Computed values

Task: estimate the LDA result for ScAlTaNbO8 (Cm) (remark: doubtful).
Answer: reciprocal of the direction-averaged inverse hole effective mass 4.978 m0

Task: estimate the LDA result for PtP2SnSe6 (C2).
Answer: reciprocal of the direction-averaged inverse hole effective mass 1.917 m0

Task: estimate the GGA-PBEsol result for ScGaO3 (R32) (remark: doubtful).
Answer: reciprocal of the direction-averaged inverse hole effective mass 1.404 m0

Q: What does GGA-PBE give for a 2D slab of Hf2TiSnS8?
A: The reciprocal of the direction-averaged inverse hole effective mass is 0.350 m0.

Q: What does r²SCAN give for CaMgCr4O8 (F-43m) (remark: not the ground state)?
A: The reciprocal of the direction-averaged inverse hole effective mass is 3.907 m0 and the largest on-site spin moment is 2.901 μB.

Q: What does PBE+D3(BJ) give for Bi4Sb4SeS5Te6 (Pm)?
A: The reciprocal of the direction-averaged inverse hole effective mass is 0.226 m0 and the ΔE_mix vs. R3m Bi2Sb2S3Te3 and R3m Bi2Sb2Se3Te3 is 2.956 meV/atom.

Task: estimate the GGA-PBE result for CsAu3S2 (P-3m1).
Answer: reciprocal of the direction-averaged inverse hole effective mass 0.688 m0

Task: estimate the GLLB-SC result for Bi2Sb2SeSTe4 (Cm).
Answer: reciprocal of the direction-averaged inverse hole effective mass 0.110 m0

Task: estimate the GGA-PBEsol result for Mg6As2PBr3 (R32).
Answer: reciprocal of the direction-averaged inverse hole effective mass 0.494 m0, Hill-averaged shear modulus GH 13.05 GPa, VRH Young's modulus 35.62 GPa, ω_max(Γ) of the simulation cell 293.2 1/cm, ΔE_mix vs. P-6m2 Mg2PBr and P-6m2 Mg2AsBr -1.039 meV/atom and ν_VRH 0.364

Task: estimate the GGA-PBE result for a 2D slab of Ga8Te3SeS4.
Answer: reciprocal of the direction-averaged inverse hole effective mass 0.197 m0

Q: What does LDA give for a 2D slab of beta-zirconium nitride chloride (2 monolayers)?
A: The reciprocal of the direction-averaged inverse hole effective mass is 1.358 m0.

Q: What does rSCAN give for ordered SrTe0.25Se0.75 (Pm-3m)?
A: The reciprocal of the direction-averaged inverse hole effective mass is 0.418 m0.